Simulation summary

- cubic SrTiO3 (Pm-3m): r2SCAN with HSE06 band edges (remark: The perfect crystal gains by a distortion that a defect or a carrier set off in another calculation, so it is probably unstable at 0 K, and these numbers are for the undistorted form) Fermi-level limit for hole doping measured upward from the top of the valence band 1.09 eV